Calculated properties

* orthorhombic magnesium mercury selenide (Mg$_{3}$Hg$_{2}$Se$_{5}$) (No. 44), temperature: 300: Boltzmann equation in r2SCAN mean lattice thermal conductivity at 300 K by the Boltzmann equation in r2SCAN 1.35 W/(m K), lattice thermal conductivity in r2SCAN at 300 K in the worst direction 0.96 W/(m K), ratio of the best direction's lattice thermal conductivity to the worst's at 300 K by the Boltzmann equation in r2SCAN 2.13, mean width of the phonons, as a share of their frequency, at 300 K by the Boltzmann equation in r2SCAN 3.60 %, share of the lattice thermal conductivity that is tunnelling between modes at 300 K by the Boltzmann equation in r2SCAN 9.26 %
* Mg2Zn3Se5 (C2), temperature: 300, grain: 20: Boltzmann equation in r2SCAN mean lattice thermal conductivity at 300 K by the Boltzmann equation in r2SCAN 12.22 W/(m K), lattice thermal conductivity in its worst direction at 300 K by the Boltzmann equation in r2SCAN 11.37 W/(m K), ratio of the best direction's lattice thermal conductivity to the worst's at 300 K by the Boltzmann equation in r2SCAN 1.19, mean width of the phonons, as a share of their frequency, at 300 K by the Boltzmann equation in r2SCAN 0.83 %, share of the lattice thermal conductivity that is tunnelling between modes at 300 K by the Boltzmann equation in r2SCAN 0.96 %, mean lattice thermal conductivity in r2SCAN at 300 K in grains of 20 nm 2.57 W/(m K)
* monoclinic gallium aluminum oxide (Ga$_{2}$Al$_{4}$O$_{9}$) (No. 12), temperature: 300, grain: 1: Boltzmann equation in r2SCAN mean lattice thermal conductivity at 300 K by the Boltzmann equation in r2SCAN 20.29 W/(m K), lattice thermal conductivity in its worst direction at 300 K by the Boltzmann equation in r2SCAN 17.63 W/(m K), ratio of the best direction's lattice thermal conductivity to the worst's at 300 K by the Boltzmann equation in r2SCAN 1.26, mean width of the phonons, as a share of their frequency, at 300 K by the Boltzmann equation in r2SCAN 0.85 %, share of the lattice thermal conductivity that is tunnelling between modes at 300 K by the Boltzmann equation in r2SCAN 3.63 %, mean lattice thermal conductivity in grains of 1 nm at 300 K by the Boltzmann equation in r2SCAN 1.80 W/(m K)
* rhombohedral Ge1 In1 Te1 (No. 166), temperature: 300, grain: 1: Boltzmann equation in r2SCAN+rVV10 (remark: without scattering by electrons) mean lattice thermal conductivity at 300 K by the Boltzmann equation in r2SCAN 9.52 W/(m K), ratio of the best direction's lattice thermal conductivity to the worst's at 300 K by the Boltzmann equation in r2SCAN 7.87, mean lattice thermal conductivity in grains of 1 nm at 300 K by the Boltzmann equation in r2SCAN 0.335 W/(m K)